formula	symmetry	system	theory	remark	result	experimental value
tetragonal ScOsO₄	I4₁md, tetragonal	-	hybrid DFT (HSE06)	-	calculated minimum direct band gap 1.68 eV; ρ 7.29 g/cc; ΔE vs. competing phases -36 meV per atom	-
tetragonal AlV₂O₄	I4̄m2, tetragonal	-	hybrid DFT (HSE06)	-	site magnetic moment (max.) 1.80 Bohr magnetons; spontaneous magnetization 0.00 T; ferromagnetic stabilization energy relative to the lowest competing magnetic order -217 meV per magnetic atom	-
tetragonal LiFeRh₄Al₆	P4/mmm, tetragonal	-	DFT-PBEsol	-	mean atomic volume 13 A^3/atom	-
orthorhombic VMnC	P2₁2₁2, orthorhombic	-	DFT (r2SCAN)	-	K0 164 GPa	-
Cu2FeF6	P-1	-	r2SCAN+U	-	total magnetic moment per atom 0.0 μB per atom	-
ScSbF6	Ama2	-	r2SCAN+rVV10	-	E_form -3.3 eV/atom	-
niningerite (magnesium monosulfide)	-	-	r2SCAN+rVV10	-	ρ 2.68 g/cc; crystal binding energy relative to isolated atoms 4.15 eV/atom	density 2.68 g/cm³ (cubic, theoretical density), cohesive energy 185 kcal/mol (six-coordinate structure)
rhombohedral Sr₇Ru₂O₁₂	R32, rhombohedral	-	hybrid DFT (HSE06)	-	calculated bandgap energy 2.9 eV	-
monoclinic In₆B	Cm, monoclinic	-	DFT (r2SCAN)	-	mean atomic volume 26 A^3/atom	-
monoclinic LuMoO₄F	P2₁/c, monoclinic	-	DD-r2SCANH with spin-orbit coupling	-	calculated bandgap energy 6.7 eV	-
NiCoTe3	I41/amd	-	r2SCAN+rVV10	-	E_form -0.2 eV/atom	-
monoclinic ZrP₂O₅F₄	P2₁/m, monoclinic	-	diffusion Monte Carlo on cohesion (with LDA's fixed nodes, against r2SCAN+rVV10)	-	diffusion Monte Carlo correction to the cohesive energy -0.01 eV/atom	-
monoclinic Na₃AgPd₂Te₄	Cm, monoclinic	-	DFT (r2SCAN)	-	E_form -0.6 eV/atom	-
W3Al8	C2/m	(113) surface	DFT (r2SCAN)	-	γ_surf 1.7 J/m^2	-
tetragonal ordered Ga₀.₇₅Al₀.₂₅As	I4̄2m, tetragonal	-	DFT (r2SCAN)	-	shear modulus 47 GPa; Young's modulus (Y) 116 GPa	-
orthorhombic Te₂S₅	P2₁2₁2₁, orthorhombic	-	DFT (r2SCAN)	-	total magnetic moment per atom 0.0 μB per atom	-
hexagonal WRe₃C₄	P6̄m2, hexagonal	-	DFT (r2SCAN)	-	K0 427 GPa	-
rhombohedral YNbCo	R3̄m, rhombohedral	-	DFT (r2SCAN)	-	mean atomic volume 22 A^3/atom	-
Ca3AlAs3	Pnma	light: lamp, lifetime: 1, gap: HSE06, bands: semilocal, shift: 0.4	a photovoltaic cell's simulation (drift-diffusion from r2SCAN and HSE06, with an input set by hand)	with an input set by hand	PCE under the lamp 11.2 %; open-circuit photovoltage under lamp light 0.68 V; short-circuit current per unit incident power under lamp illumination 239 mA/W; PV cell fill factor in lamplight 69 %	-
orthorhombic MnFeN	Pmn2₁, orthorhombic	-	DFT (r2SCAN)	-	ρ 6.60 g/cc; ΔE vs. competing phases 129 meV per atom; crystal binding energy relative to isolated atoms 4.49 eV/atom; DOS at EF 0.17 per eV per atom	-
tetragonal TaW₂Ge	P4/nmm, tetragonal	-	DFT (r2SCAN)	-	E_form 0.0 eV/atom	-
cubic WCo₆Ge	Fm3̄m, cubic	u: 7.9, j: 0.93, double counting: fixed, bands: r2scan, kelvin: 600	r2SCAN+DMFT at 600 K with U = 7.9 eV, J = 0.93 eV and a fixed double counting, paramagnetic	-	DMFT-calculated electronic gap of the paramagnet 0.0 eV; largest PM-state long-lived site magnetic moment along one axis calculated with DMFT 0.23 Bohr magnetons; maximum instantaneous local moment along a single axis (DMFT) 1.44 Bohr magnetons	-
cubic Ag₃Sn₅Bi₂	I4̄3m, cubic	-	r2SCAN+rVV10	-	total magnetic moment per atom 0.0 μB per atom	-
monoclinic V₂NiCu	P2₁/m, monoclinic	-	DFT (r2SCAN)	-	ρ 7.70 g/cc; ΔE vs. competing phases 27 meV per atom; crystal binding energy relative to isolated atoms 4.58 eV/atom; DOS at EF 0.83 per eV per atom	-